According to r2SCAN+rVV10, the band of the symmetric C-H stretch of CH3 bonded to Si (one mode per cell) at the reacting site after the step SiH3CH3(g) → SiH2CH3* + H* (at neighbouring atoms of two dimers in one row (bare Ge and bare Ge)) on clean, 2×1-reconstructed (001) face of silicon (A_cell = 2.4 nm²) (remark: not checked against measurements; the product may have lower forms) has an IIR per cell (E ⊥ surface) of 0.2 km/mol.

At the LAK on r2SCAN geometries level, an O atom (bonded to 1 In and 2 Zn at 1.94 to 2.08 Å) in amorphous In-Zn oxide (In:Zn = 2:1) (defect-free, quenched sample 7) (remark: such values missed their lab check; a learned potential made the glass) shows a ¹⁷O quadrupolar coupling constant C_Q of 5.93 MHz.